Calculated properties

DFT-PBEsol run on AlGa3O8Zn2 (R-3m) finished: average electron effective mass = 0.26 mₑ
DFT (r2SCAN) run on CdNaRbS4Sn (I-4) finished: average electron effective mass = 0.31 mₑ
OFR2 run on Al2As3Ga2Sb (Amm2) finished: average electron effective mass = 0.10 mₑ
TASK run on B2Ba3Hf3O12 (P-62m) finished: average electron effective mass = 1.47 mₑ
r²SCAN+rVV10 run on GeS3Sn (R-3) (remark: doubtful: it relaxed to a cell whose proportions differ from the given one's by over 8%) finished: average electron effective mass = 0.76 mₑ
r²SCAN+D3(BJ) run on CdB2O4 (Cccm) finished: average electron effective mass = 0.51 mₑ
r²SCAN+rVV10 run on F2S2SbSc (Pmn21) finished: average electron effective mass = 1.22 mₑ
DFT (LDA) run on Sr2BN2I (R-3m) finished: average electron effective mass = 0.37 mₑ